| formula | space group | system | theory | remark | result |
|---|---|---|---|---|---|
| Ru | #194 | manganese impurity atom on the (0001) facet, unreconstructed, with the A step (close-packed, with a square microfacet), on the vicinal (01-19) surface with terraces 10.5 Å wide on average, between A and B steps in turn, one Mn per 8.1 Å of step | RPBE on rescaled PBEsol geometries | the same calculation in r2SCAN+rVV10 missed its lab check; a single point with large forces left, so relaxing it would change the energy | terrace-to-step segregation energy (lowest-energy site on each, positive for enrichment at steps) 0.21 eV; step energy change Δβ per unit length (Mn moved from terrace to step) -26 meV/Å; log10 enrichment factor of the preferred step site over the preferred terrace site from dilute-limit Boltzmann statistics at 25 °C 3.6; log10 enrichment factor of the preferred step site over the preferred terrace site from dilute-limit Boltzmann statistics at 200 °C 2.2; log10 enrichment factor of the preferred step site over the preferred terrace site from dilute-limit Boltzmann statistics at 400 °C 1.6 |
| Ir | #225 | copper impurity atom on the (111) facet, unreconstructed, with the B step (close-packed, with a triangular microfacet), on the vicinal (332) surface with terraces 12.5 Å wide, one Cu per 8.1 Å of step | RPBE on rescaled PBEsol geometries | the same calculation in r2SCAN+rVV10 missed its lab check | terrace-to-step segregation energy (lowest-energy site on each, positive for enrichment at steps) 0.42 eV; step energy change Δβ per unit length (Cu moved from terrace to step) -51 meV/Å; log10 enrichment factor of the preferred step site over the preferred terrace site from dilute-limit Boltzmann statistics at 25 °C 7.1; log10 enrichment factor of the preferred step site over the preferred terrace site from dilute-limit Boltzmann statistics at 200 °C 4.5; log10 enrichment factor of the preferred step site over the preferred terrace site from dilute-limit Boltzmann statistics at 400 °C 3.2 |